Simulation summary

formula & symmetry & functional & result \\
\hline
VCoRhIr & Pmmm & r2SCAN & formation energy -0.34 eV atom⁻¹ \\
Ba2Pd3InGa4 & P-4m2 & r2SCAN & average Bader charge of Ba 1.25 e; average Bader charge of Pd -0.87 e; average Bader charge of In -0.04 e; average Bader charge of Ga 0.04 e \\
TlAg$_2$ReBr$_8$ & P2/m & r2SCAN+rVV10 & minimum rhenium–bromine bond distance d$_{min}$ 2.51 angstrom; minimum silver–bromine bond distance d$_{min}$ 2.76 angstrom; minimum thallium–bromine bond distance d$_{min}$ 2.94 angstrom \\
Hf3Rh2C2 & I4/mmm & r2SCAN & plasma frequency 3.39 eV; root-mean-square Fermi velocity 5.55 ×10⁵ m/s; resistivity–mean free path product (ρλ) 25.4 ×10⁻¹⁶ Ω m²; ħω_p,min 0.97 eV; maximum plasma frequency 4.09 eV; product of resistivity and electron mean free path along the most favourable axis 17.6 ×10⁻¹⁶ Ω m² \\